DFT results

r2SCAN+rVV10 predicts that TaW₆Co [P4/mmm] has a density of states within about 0.2 eV of the Fermi energy of 0.489 states/eV per atom, a spin polarization near the Fermi level of 9.86 % and a highest spin magnetic moment among all atomic sites of 1.782 μB. DFT (r2SCAN) predicts that MgHf₃N [Pm3̄m] has a calculated density of 10.87 g/cm³, a mean NN distance of 2.405 Å, an a-axis length of 4.442 Å and an average nearest-neighbor distance at the 2-coordinate Hf site of 2.221 Å. DFT (r2SCAN) gives HoCoC [P4₂/mmc] a density of states within about 0.2 eV of the Fermi energy of 1.802 states/eV per atom, a spin polarization near the Fermi level of -81.50 % and a highest spin magnetic moment among all atomic sites of 3.661 μB. SevenNet-l3i5+D3(BJ) (machine-learned potential) gives C6H8In2O4 [P-1] an atomic volume of 11 Å³ per atom. DFT (r2SCAN) predicts that KVN₂ [Fd3̄m] has a computed direct gap Eg,dir of 0.807 eV. PET-OMAD-S (machine-learned potential) gives Hg₅Zn₂Se₃Te₄ [R3m] (remark: without LO-TO splitting) an ω_max(Γ) of 215 cm^-1. DFT (PBEsol) predicts that CsTaCl6 [F-43m] has a computed direct gap Eg,dir of 2.818 eV. DFT (PBEsol) gives K₅AuBi₂ [R3̄m] an enthalpy of formation of -0.4 eV/atom. DFT (PBEsol) predicts that ordered Sr₀.₅Ca₀.₅SO₄ [R3̄] has an atomic volume of 13 Å³ per atom. v2-sregTM predicts that C₆H₁₀Cl₄N₄Pt [P1̄] (at 6 GPa) has a computed band gap Eg of 2.5 eV. SevenNet-l3i5 (machine-learned potential) predicts that InGa₆N₃As₄ [R3m] has a bulk elastic modulus of 73 GPa. DFT (PBEsol) predicts that SnSb₃ [Pmm2] (remark: doubtful: it relaxed to a cell whose proportions differ from the given one's by over 8%) has an enthalpy of formation of 0.0 eV/atom.